Computed values

With LAK + Boltzmann transport with a constant mean free path, we obtain for the yttrium copper silicide Y3Cu4Si4 [Immm] (r2SCAN structure, axes a < b < c) (remark: not checked against measurements) a transverse ordinary magnetoresistance Δρ/ρ0 (three-axis mean, B × mean free path = 100 T·nm) of 1.3 %, a transverse ordinary magnetoresistance Δρ/ρ0 (three-axis mean, B × mean free path = 1000 T·nm) of 36 %, an orbital LMR at B × MFP = 100 T nm (mean of three axes) of 0.48 % and an orbital LMR at B × MFP = 1000 T nm (mean of three axes) of 9.7 %.

With PBEsol + Boltzmann transport with a constant mean free path, we obtain for Ba3Cd2Sb4 [C2/m] (r2SCAN structure, axes b < c < a) (remark: not checked against measurements; without dispersion, so weakly bound layers or chains may lie too far apart) a transverse ordinary magnetoresistance Δρ/ρ0 (three-axis mean, B × mean free path = 100 T·nm) of 5.7 %, a transverse ordinary magnetoresistance Δρ/ρ0 (three-axis mean, B × mean free path = 1000 T·nm) of 160 %, an orbital LMR at B × MFP = 100 T nm (mean of three axes) of 3.4 % and an orbital LMR at B × MFP = 1000 T nm (mean of three axes) of 46 %.